Calculations on monoclinic NiZnCuO3 [P21/c, no. 14] with r2SCAN+U yield a formation energy from the elements of -1.18 eV per atom. With r2SCAN+U, we obtain for orthorhombic GeV2O5 [Fddd, no. 70] a formation energy from the elements of -2.27 eV per atom. Calculations on Cu2C [R-3m] with r²SCAN yield a formation energy from the elements of 0.05 eV per atom. In experiments on MgCN2 (R-3m), the formation enthalpy is -252.3 kJ/mol. With r2SCAN+rVV10, we obtain for rhombohedral magnesium carbodiimide (MgCN2) [R-3m, no. 166] a formation energy from the elements of -0.79 eV per atom. Calculations on monoclinic CoMnZr2Si2 [P21/m, no. 11] with r²SCAN yield a formation energy from the elements of -0.78 eV per atom. With r2SCAN+U+rVV10, we obtain for trigonal Fe4As2O9 [P321, no. 150] a formation energy from the elements of -1.55 eV per atom. With r²SCAN, we obtain for orthorhombic GaLaCa2S5 [Pnma, no. 62] a formation energy from the elements of -1.91 eV per atom. Calculations on triclinic Ti2K3NH3OF15 [P1, no. 1] with r²SCAN yield a formation energy from the elements of -2.71 eV per atom.